At the transition-state theory on rev-vdW-DF2//r2SCAN+rVV10 (no better than guessing on published processes) level, the initial uptake of trimethylaluminium after the inhibitor acetic acid (100 Pa; a layer with a one-molecule gap in each cell wherever it stays) on bare copper(111) versus amorphous SiO2, OH coverage 4.1 nm⁻² (precursor pressure of 10 Pa) (remark: this method missed its lab check on sticking probabilities; first steps on ideal surfaces, not a film's selectivity; one patch of a glass that a learned potential made; the slab has a lower form; this approach missed its lab check on selectivity; uptake on Cu(111) is rough; uptake on SiO2 may be too low) shows an orders of magnitude by which uptake on Cu(111) is faster than on SiO2 at 150 °C of -1.9.